When a gallium–fluorine defect pair (Ga_{Mg}–F_{O}) in MgO [Fm-3m, cubic] (charge +1, spin 1/2, about C4v symmetry, nucleus: Mg with 1 F at 1.95 Å and 5 O at 1.99 to 2.10 Å, 4.49 Å from the atom with the most spin) is calculated with DFT-HSE06 (remark: this charge is never the stable one; the isotropic part lacks core polarization), the ²⁵Mg HFC principal component A_ii (smallest in magnitude) is -2.55 MHz, the ²⁵Mg A-tensor eigenvalue ranked second by absolute value is -2.55 MHz and the largest-magnitude principal value of the ²⁵Mg hyperfine tensor is -3.17 MHz.
When a hydrogen–magnesium defect pair (H_{i}–Mg_{Al}) in θ-Al2O3 (charge +1, spin 1/2, on the Al site with 6 O at a mean 1.93 Å, about C1 symmetry, nucleus: Mg with 6 O at 1.94 to 2.17 Å, part of the defect, 2.11 Å from the atom with the most spin) is calculated with DFT-HSE06 (remark: HSE06, which gave the structure, may spread the hole too far; the isotropic part lacks core polarization), the ²⁵Mg HFC principal component A_ii (smallest in magnitude) is 1.53 MHz, the ²⁵Mg A-tensor eigenvalue ranked second by absolute value is 2.31 MHz and the largest-magnitude principal value of the ²⁵Mg hyperfine tensor is 2.33 MHz.